{"formula": "a-InGaZnO4 cooled at a rate of 3 × 10¹² K/s", "case": "O atom (neighbours Ga at 1.88 Å (which has 5 O), Zn at 1.96 Å (4 O), Zn at 2.02 Å (4 O), In at 2.23 Å (6 O)), quenched structure 1, no defects, broadening of 1 eV, energy axis shifted so the ZnO peak matches experiment", "xc": "r2SCAN with half a core hole", "remark": "such values missed their lab check; a learned potential made the glass", "photon energy at which the O K-edge absorption cross section first reaches 0.25 Mb [eV]": 532.86, "center of gravity of the O K-edge absorption from 528 to 548 eV [eV]": 538.92, "photon energy of the 1st of 3 absorption maxima at the oxygen K edge [eV]": 535.6, "absorption peak position E_peak at the O K edge (peak 2 of 3) [eV]": 538.0, "energy position of peak 3 of 3 in the O K-edge absorption spectrum [eV]": 545.5}